Compound; Symmetry; Case; Method; Remark; Result
ordered WS₁.₇₅Te₀.₂₅; P3m1; -; PET-OMAD-S+D3(BJ) (machine-learned potential); without LO-TO splitting; highest Γ-point phonon frequency 432 cm-1
GeSiN₂O; Cm; -2% strain applied along the [100] axis; PBE+D3; doubtful; hole effective mass (harmonic mean over directions) 3.152 m_e
BaCa₂PbO; P4/mmm; +0.5% (100) biaxial strain; SevenNet-0 (machine-learned potential); -; "strain energy per atom 0.246 meV per atom; mean in-plane stress σ_∥ (positive = tensile) 0.282 GPa"
CaAl₂C₂; P2/m; -; MACE-MPA-0 (machine-learned potential); -; E_form 0.15 eV/atom
baddeleyite (ZrO₂); -; -1% strain applied along the [001] axis; GGA-PBEsol; -; "longest Zr bond length in the first coordination shell 2.239 Å; mean lateral strain ε_lat 0.185 %"
Y₂Sc₄InN₇; I4mm; -; r2SCAN meta-GGA; -; theoretical minimum direct band gap 0.531 eV
Hf₂Ta₃O₁₀; C2/m; -; GGA-PBE; -; DOS within ~0.4 eV of E_F 0.471 states/eV per atom
Gd3La3Ga2O10; Fmm2; -; MACE-MPA-0 (machine-learned potential); -; E_form -2.86 eV/atom
rutile-type SiO₂; -; -3.6% strain applied along the [110] axis; GGA-PBEsol; -; mean lateral strain ε_lat 0.430 %
Zn₂SnGeN₄; Pc; -0.5% (010) biaxial strain; GGA-PBE; -; "longest Zn bond length in the first coordination shell 2.123 Å; strain component in the direction normal to (010) 0.373 %"
Nb₂CN; C2/m; -; GGA-PBE; -; average volume per atom 11.1 A^3/atom
Ga₃BAs₄; R3m; lattice parameters set to Ga₃BP₄ values; GGA-PBE; -; "mean nearest-neighbor separation 2.239 Å; mean first-shell distance at the As site 2.287 Å"